HSE06 ΔSCF on r²SCAN+rVV10 geometries gives a Ru atom (bonded to 4 O) of intact adsorbed RuO4 on Si(111), with one H on each top Si atom (coverage 0.87 per nm²) (remark: its lab check passed, but had no case like this; its calibration, in a metal, may not carry over; at best metastable, as a reacted form is lower; a bond of the surface opens; less sure, as electrons probably drifted into a level that the hole pulls down; functionals disagree widely; less sure for a transition metal in a compound) a core-level Ru 3d5/2 binding energy (from the vacuum level of the adsorbate-free surface, calibrated to one measured line) of 289.10 eV. harmonic free energies on rev-vdW-DF2 predicts that an adlayer of atomic I on Mo/Si-terminated tetragonal MoSi2(110) (1.25 nm² cell) (remark: not checked against measurements; rough, and ignores reactions) has an equilibrium coverage (200 °C, under 10 Pa of I2) of 5.6 per nm², an equilibrium coverage (300 °C, under 10 Pa of I2) of 5.6 per nm² and an equilibrium coverage (400 °C, under 10 Pa of I2) of 5.6 per nm².